## one Cl atom replacing one O atom in a-InGaZnO₄
HISS results
remark: a learned potential made the glass; not checked against measurements
standard deviation across sites of the reaction energy ΔE for V_O (q = 0) + ½Cl₂ → filled vacancy (q = +1) at E_F = E_CBM: 0.58 eV
standard deviation across sites of the reaction energy ΔE for V_O (q = +2) + ½Cl₂ → filled vacancy (q = +1) at E_F = E_CBM: 0.57 eV